First-principles data

formula & space group & functional & result \\
\hline
Y4MnGe8 & Pmm2 & DFT (r2SCAN) & energy of formation -0.62 eV per atom \\
Tl3Mg2CoF9 & P-3m1 & r²SCAN+U & hole mass (in the ab plane) 6.1 m_e; hole mass (along c) 16 m_e \\